Computed values

Q: What does r2SCAN give for Co at the Σ11 (113)[1-10] symmetric tilt grain boundary in fcc Ir (one solute atom per 0.86 nm²) (remark: this method missed its lab check)?
A: The E_seg,min (from a bulk Ir substitutional site, negative if bound) is -0.12 eV.